Simulation summary

Q: What does DFT (r2SCAN) give for the Al-terminated θ-CuAl2(110) / about 5 Å of melt-quenched TiN / Al-terminated θ-CuAl2(110) junction (mean of 3 small samples, listed from the bottom up, close-packed rows parallel) (remark: this method missed its lab check; a learned potential made the glass; the film has reacted with the leads)?
A: The unrelaxed work of separation at the weakest rigid cut is 2.44 J m⁻² and the W_sep (relaxed) at the weakest rigid cut is 2.30 J m⁻².

Q: What does DFT (r2SCAN) give for a melt-quenched MoO3 interlayer about 4 Å thick between bcc Mo(110) electrodes (3 small samples averaged, order bottom to top, close-packed directions aligned) (remark: this method missed its lab check; a learned potential made the glass; the film has reacted with the leads)?
A: The unrelaxed work of separation at the weakest rigid cut is 2.74 J m⁻² and the W_sep (relaxed) at the weakest rigid cut is 1.32 J m⁻².

Task: estimate the DFT (PBEsol) result for the bcc W(110) / about 10 Å of melt-quenched TiN / bcc W(110) junction (the lowest in energy of 3 small samples, listed from the bottom up, close-packed rows parallel) (remark: the same calculation in r2SCAN missed its lab check; a learned potential made the glass; the film is partly ordered).
Answer: unrelaxed work of separation at the weakest rigid cut 5.21 J m⁻², W_sep (relaxed) at the weakest rigid cut 3.35 J m⁻², W_sep (rigid), lower W to TiN 7.74 J m⁻² and rigid W_sep of the interface between TiN and upper W 5.84 J m⁻²

Task: estimate the RPBE result for the fcc Cu(111) / melt-quenched Ti2ON (≈ 10 Å) / fcc Cu(111) trilayer (lowest-energy of 3 small models, layers bottom-up, close-packed directions parallel, leads aligned) (remark: the same calculation in r2SCAN missed its lab check; a learned potential made the glass).
Answer: unrelaxed work of separation at the weakest rigid cut 2.09 J m⁻², W_sep (relaxed) at the weakest rigid cut 1.22 J m⁻², W_sep (rigid), lower Cu to Ti2ON 2.09 J m⁻² and rigid W_sep of the interface between Ti2ON and upper Cu 2.15 J m⁻²

Q: What does DFT (r2SCAN) give for the hcp Ru(0001) / melt-quenched Ta2N (thickness ≈ 10 Å) / hcp Ru(0001) trilayer (small samples, N = 3, lowest-energy one taken, film stack named from the bottom layer upward, close-packed directions parallel) (remark: this method missed its lab check; a learned potential made the glass; the film is partly ordered; it has moments that may be an artifact)?
A: The unrelaxed work of separation at the weakest rigid cut is 4.67 J m⁻², the W_sep (relaxed) at the weakest rigid cut is 3.60 J m⁻², the W_sep (rigid), lower Ru to Ta2N is 5.46 J m⁻² and the rigid W_sep of the interface between Ta2N and upper Ru is 5.28 J m⁻².

Q: What does DFT (r2SCAN) give for cleavage on the (211) plane of CaF2 [Fm-3m] (fluorite-type structure, cut between atomic planes 1.11 Å apart, with Ca and F outermost on both sides) (remark: not checked against measurements)?
A: The rigid decohesion energy (sum over both surfaces, no relaxation) is 2.82 J m⁻², the maximum traction under rigid separation is 14.6 GPa, the crack opening at the maximum of the traction–separation curve is 0.6 angstrom and the ideal work of separation per severed bond (no relaxation) is 0.40 eV.

Q: What does DFT (r2SCAN) give for the hcp Ru(0001) / about 10 Å of melt-quenched W2B / hcp Ru(0001) junction (the lowest in energy of 3 small samples, listed from the bottom up, close-packed rows parallel) (remark: this method missed its lab check; a learned potential made the glass; the film has reacted with the leads; it has moments that may be an artifact)?
A: The unrelaxed work of separation at the weakest rigid cut is 5.37 J m⁻², the W_sep (relaxed) at the weakest rigid cut is 4.96 J m⁻², the W_sep (rigid), lower Ru to W2B is 6.19 J m⁻² and the rigid W_sep of the interface between W2B and upper Ru is 5.73 J m⁻².

Task: estimate the DFT (PBEsol) result for the hcp Ru(0001) / about 10 Å of melt-quenched Ti2ON / hcp Ru(0001) junction (the lowest in energy of 3 small samples, listed from the bottom up, close-packed rows parallel) (remark: the same calculation in r2SCAN missed its lab check; a learned potential made the glass; the film is partly ordered).
Answer: unrelaxed work of separation at the weakest rigid cut 3.80 J m⁻², W_sep (relaxed) at the weakest rigid cut 1.75 J m⁻², W_sep (rigid), lower Ru to Ti2ON 5.04 J m⁻² and rigid W_sep of the interface between Ti2ON and upper Ru 4.83 J m⁻²

Q: What does DFT (r2SCAN) give for the fcc Cu(111) / melt-quenched Ta2N (≈ 10 Å) / fcc Cu(111) trilayer (lowest total energy among 3 small samples, order bottom to top, close-packed directions parallel, twinned leads) (remark: this method missed its lab check; a learned potential made the glass)?
A: The unrelaxed work of separation at the weakest rigid cut is 2.93 J m⁻², the W_sep (relaxed) at the weakest rigid cut is 2.73 J m⁻², the W_sep (rigid), lower Cu to Ta2N is 3.72 J m⁻² and the rigid W_sep of the interface between Ta2N and upper Cu is 3.45 J m⁻².

Q: What does RPBE give for the fcc Cu(111) / melt-quenched TaN (≈ 5 Å) / fcc Cu(111) trilayer (lowest-energy of 3 small models, layers bottom-up, close-packed directions parallel, leads aligned) (remark: the same calculation in r2SCAN missed its lab check; a learned potential made the glass; the film has reacted with the leads)?
A: The unrelaxed work of separation at the weakest rigid cut is 1.98 J m⁻², the W_sep (relaxed) at the weakest rigid cut is 1.06 J m⁻², the W_sep (rigid), lower Cu to TaN is 2.64 J m⁻² and the rigid W_sep of the interface between TaN and upper Cu is 1.98 J m⁻².

Q: What does RPBE give for the fcc Cu(111) / melt-quenched TiN (≈ 5 Å) / fcc Cu(111) trilayer (lowest-energy of 3 small models, layers bottom-up, close-packed directions parallel, leads aligned) (remark: the same calculation in r2SCAN missed its lab check; a learned potential made the glass; the film has reacted with the leads)?
A: The unrelaxed work of separation at the weakest rigid cut is 1.11 J m⁻², the W_sep (relaxed) at the weakest rigid cut is 0.62 J m⁻², the W_sep (rigid), lower Cu to TiN is 2.03 J m⁻² and the rigid W_sep of the interface between TiN and upper Cu is 1.11 J m⁻².

Q: What does DFT (r2SCAN) give for the hcp Ru(0001) / melt-quenched TaN (thickness ≈ 20 Å) / hcp Ru(0001) trilayer (small samples, N = 3, lowest-energy one taken, film stack named from the bottom layer upward, close-packed directions parallel) (remark: this method missed its lab check; a learned potential made the glass; it has moments that may be an artifact)?
A: The unrelaxed work of separation at the weakest rigid cut is 4.08 J m⁻², the W_sep (relaxed) at the weakest rigid cut is 1.89 J m⁻², the W_sep (rigid), lower Ru to TaN is 4.68 J m⁻² and the rigid W_sep of the interface between TaN and upper Ru is 5.03 J m⁻².

Task: estimate the DFT (PBEsol) result for the CsCl-type NiAl(110) / about 10 Å of melt-quenched W2N / CsCl-type NiAl(110) junction (small samples, N = 3, lowest-energy one taken, film stack named from the bottom layer upward, close-packed directions parallel) (remark: the same calculation in r2SCAN missed its lab check; a learned potential made the glass; the film has reacted with the leads).
Answer: unrelaxed work of separation at the weakest rigid cut 3.33 J m⁻², W_sep (relaxed) at the weakest rigid cut 2.12 J m⁻², rigid work of separation (between the lower NiAl and the W2N) 3.33 J/m² and rigid work of separation (between the W2N and the upper NiAl) 4.45 J/m²

Q: What does DFT (r2SCAN) give for the CsCl-type RuAl(110) / about 10 Å of melt-quenched TaN / CsCl-type RuAl(110) junction (3 small samples averaged, order bottom to top, close-packed directions aligned) (remark: this method missed its lab check; a learned potential made the glass; it has moments that may be an artifact)?
A: The unrelaxed work of separation at the weakest rigid cut is 4.00 J m⁻² and the W_sep (relaxed) at the weakest rigid cut is 3.17 J m⁻².

Q: What does RPBE give for a melt-quenched Ta2ON interlayer about 10 Å thick between bcc Mo(110) electrodes (small samples, N = 3, lowest-energy one taken, film stack named from the bottom layer upward, close-packed directions parallel) (remark: the same calculation in r2SCAN missed its lab check; a learned potential made the glass; the film is partly ordered)?
A: The unrelaxed work of separation at the weakest rigid cut is 3.12 J m⁻², the W_sep (relaxed) at the weakest rigid cut is 0.92 J m⁻², the W_sep (rigid), lower Mo to Ta2ON is 5.19 J m⁻² and the rigid W_sep of the interface between Ta2ON and upper Mo is 4.64 J m⁻².

Q: What does RPBE give for a melt-quenched TaN interlayer about 15 Å thick between bcc Mo(110) electrodes (small samples, N = 3, lowest-energy one taken, film stack named from the bottom layer upward, close-packed directions parallel) (remark: the same calculation in r2SCAN missed its lab check; a learned potential made the glass)?
A: The unrelaxed work of separation at the weakest rigid cut is 3.99 J m⁻², the W_sep (relaxed) at the weakest rigid cut is 2.38 J m⁻², the W_sep (rigid), lower Mo to TaN is 4.43 J m⁻² and the rigid W_sep of the interface between TaN and upper Mo is 5.09 J m⁻².